Computed values

With ωB97X-D3(BJ), we obtain for the WCl$_6$ + GeH$_4$ → WHCl$_5$ + GeH$_3$Cl ligand-exchange transition state in the gas phase (on the singlet potential energy surface) a d(Ge–Cl) of the forming bond of 2.68 Å and a Ge–Cl Mayer bond order (forming bond) of 0.29.